First-principles data

YNi2Rh3 (space group Cmmm) by GGA-PBEsol (remark: doubtful: the cell and its end members may not have kept one structure) → mixing energy relative to YNi5 and YRh5 in the P6/mmm structure 4.254 meV per atom